Calculated properties

Compound & Space group & Case & Method & Remark & Isotropic hyperfine parameter A$_{iso}$ of ¹⁴N [MHz] & Nitrogen-14 anisotropic hyperfine parameter (A∥ − a)/2 [MHz] \\
\hline
wurtzite AlN & P63mc & Ge on N's site, charge +1, spin 1, about Cs symmetry, nucleus: N with 4 Al at 1.86 to 1.90 Å, 3.05 Å from the atom with the most spin, mean of 2 alike & r2SCAN on HSE06 geometries & in a test radical the isotropic part was over 25% off the all-electron value & 9.51 & 2.37 \\